First-principles data

GGA-PBEsol gives VCuCd2 (P4/mmm, tetragonal) (on the lattice of VCuGa2) a polycrystalline transverse sound velocity of 2.681 km s⁻¹ and a Debye temperature ΘD from the average sound velocity of 381.2 K.
r²SCAN gives ordered In0.5Al0.5S (Cm, monoclinic) a polycrystalline transverse sound velocity of 2.128 km s⁻¹ and a Debye temperature ΘD from the average sound velocity of 240.2 K.
PET-OMat-S (machine-learned potential) predicts that Ta4Al2CN (P-31m, trigonal) has a polycrystalline transverse sound velocity of 2.876 km s⁻¹ and a Debye temperature ΘD from the average sound velocity of 392.4 K.
MACE-MPA-0 (machine-learned potential) gives Cu3AsSeS3 (Amm2, orthorhombic) a polycrystalline transverse sound velocity of 2.110 km s⁻¹ and a Debye temperature ΘD from the average sound velocity of 262.5 K.
GGA-PBEsol predicts that Mn2Rh3Ge (P63/mmc, hexagonal) (remark: not the ground state) has a polycrystalline transverse sound velocity of 2.528 km s⁻¹ and a Debye temperature ΘD from the average sound velocity of 345.8 K.
GGA-PBEsol gives Pt4NiHg (P4/mmm, tetragonal) a polycrystalline transverse sound velocity of 1.767 km s⁻¹ and a Debye temperature ΘD from the average sound velocity of 240.9 K.
r²SCAN predicts that FeCo2Ga3 (P4/mmm, tetragonal) (remark: doubtful: it relaxed to a cell whose proportions differ from the given one's by over 8%) has a polycrystalline transverse sound velocity of 2.729 km s⁻¹ and a Debye temperature ΘD from the average sound velocity of 395.3 K.
SevenNet-0 (machine-learned potential) predicts that K2HgSiTe4 (P42/mcm, tetragonal) (P-42m order with 0% unlike pairs) has a polycrystalline transverse sound velocity of 1.221 km s⁻¹ and a Debye temperature ΘD from the average sound velocity of 125.7 K.
r²SCAN gives ordered MnRu2Si0.5Ge0.5 (P4/mmm, tetragonal) (on the lattice of Mn2Co4SiGe) a polycrystalline transverse sound velocity of 4.325 km s⁻¹ and a Debye temperature ΘD from the average sound velocity of 644.0 K.
PET-OMat-S (machine-learned potential) gives NbVB2 (P-1, triclinic) a polycrystalline transverse sound velocity of 5.450 km s⁻¹ and a Debye temperature ΘD from the average sound velocity of 819.0 K.
GFN1-xTB (tight binding) predicts that CuPt-ordered In2PAs (R3m) has a polycrystalline transverse sound velocity of 1.949 km s⁻¹ and a Debye temperature ΘD from the average sound velocity of 217.0 K.
MACE-MPA-0 (machine-learned potential) predicts that CsIBr (C2/m) (C2/m order with 100% unlike pairs) has a polycrystalline transverse sound velocity of 0.921 km s⁻¹ and a Debye temperature ΘD from the average sound velocity of 80.68 K.
PET-MAD-S 1.6 (machine-learned potential) gives Al3P2As (C2/c, monoclinic) a polycrystalline transverse sound velocity of 4.114 km s⁻¹ and a Debye temperature ΘD from the average sound velocity of 529.6 K.
GGA-PBEsol predicts that RuAsSe (P21, monoclinic) has a polycrystalline transverse sound velocity of 3.461 km s⁻¹ and a Debye temperature ΘD from the average sound velocity of 441.3 K.
GGA-PBEsol gives Au5NiSb (P4/mmm, tetragonal) (remark: doubtful) a polycrystalline transverse sound velocity of 1.339 km s⁻¹ and a Debye temperature ΘD from the average sound velocity of 171.6 K.
GGA-PBEsol gives GaIn3AlN5 (Imm2) a polycrystalline transverse sound velocity of 3.316 km s⁻¹ and a Debye temperature ΘD from the average sound velocity of 463.5 K.
r²SCAN predicts that UAsS (I4/mmm, tetragonal) has a polycrystalline transverse sound velocity of 2.550 km s⁻¹ and a Debye temperature ΘD from the average sound velocity of 302.8 K.
MACE-MPA-0 (machine-learned potential) gives TaNi3AlGa (Pmma, orthorhombic) a polycrystalline transverse sound velocity of 2.619 km s⁻¹ and a Debye temperature ΘD from the average sound velocity of 373.2 K.
GAM predicts that RaO (F-43m) has a polycrystalline transverse sound velocity of 1.241 km s⁻¹ and a Debye temperature ΘD from the average sound velocity of 134.5 K.
GGA-PBEsol predicts that ScPb2NbO6 (Amm2) has a polycrystalline transverse sound velocity of 2.503 km s⁻¹ and a Debye temperature ΘD from the average sound velocity of 347.9 K.
PET-OMat-S (machine-learned potential) predicts that MgCo2AsP (Fmm2, orthorhombic) (Fmm2 order) has a polycrystalline transverse sound velocity of 2.716 km s⁻¹ and a Debye temperature ΘD from the average sound velocity of 375.8 K.
GGA-PBEsol predicts that BaAu2HfSe4 (I222, orthorhombic) has a polycrystalline transverse sound velocity of 0.968 km s⁻¹ and a Debye temperature ΘD from the average sound velocity of 108.2 K.
r²SCAN gives VMn (Imma, orthorhombic) a polycrystalline transverse sound velocity of 4.088 km s⁻¹ and a Debye temperature ΘD from the average sound velocity of 598.5 K.
GGA-PBEsol gives Cd2HgS3 (Imm2) a polycrystalline transverse sound velocity of 1.718 km s⁻¹ and a Debye temperature ΘD from the average sound velocity of 197.1 K.
r²SCAN predicts that Cr7Pb (I4/mmm) (on the lattice of Cr7Ga) (remark: doubtful) has a polycrystalline transverse sound velocity of 3.471 km s⁻¹ and a Debye temperature ΘD from the average sound velocity of 481.8 K.
r²SCAN predicts that Al6N5P (R3) has a polycrystalline transverse sound velocity of 5.814 km s⁻¹ and a Debye temperature ΘD from the average sound velocity of 845.9 K.
GGA-PBEsol predicts that CaCo5 (P6/mmm, hexagonal) has a polycrystalline transverse sound velocity of 2.822 km s⁻¹ and a Debye temperature ΘD from the average sound velocity of 398.0 K.
r²SCAN gives Ba2SrCdTe4 (P2/m, monoclinic) a polycrystalline transverse sound velocity of 1.656 km s⁻¹ and a Debye temperature ΘD from the average sound velocity of 163.6 K.
MACE-MPA-0 (machine-learned potential) gives Hf4CN2 (P1, triclinic) (P1 order with 75% unlike pairs) a polycrystalline transverse sound velocity of 3.036 km s⁻¹ and a Debye temperature ΘD from the average sound velocity of 421.9 K.
PET-MAD-S 1.6 (machine-learned potential) gives Nb4WMo3 (I4/mmm) (I4/mmm order with 50% unlike pairs) a polycrystalline transverse sound velocity of 2.396 km s⁻¹ and a Debye temperature ΘD from the average sound velocity of 311.4 K.
r²SCAN gives Nb2Ni (Fmmm, orthorhombic) a polycrystalline transverse sound velocity of 2.700 km s⁻¹ and a Debye temperature ΘD from the average sound velocity of 363.3 K.
GGA-PBEsol gives NaAgF3 (Pm-3m, cubic) a polycrystalline transverse sound velocity of 1.781 km s⁻¹, a Debye temperature ΘD from the average sound velocity of 240.9 K, an elastic stiffness c11 of 118.5 GPa, an elastic stiffness c12 of 40.54 GPa and an elastic stiffness c44 of 6.87 GPa.